First-principles data

1. AlSb (F-43m), Fe on Al's site at the Sb core of the 30° Shockley partial, Burgers vector 1/6⟨112⟩, line along ⟨110⟩, glide plane (111), core structure: glide set, with its core atoms paired along the line, one defect per 17.5 Å of line: DFT (r2SCAN) d_NN(Fe) at the dislocation core, q = -1 2.65 Å, Löwdin atomic charge of Fe at the dislocation core (defect charge state -1) 0.89 e, Hirshfeld magnetic moment of Fe at the dislocation core in charge state -1 3.40 μB, separation between the most favourable binding site and the centre of the dislocation core in charge state -1 2.1 Å, excess Voronoi volume of its most stable site in the clean dislocation core, for charge state -1 7.0 %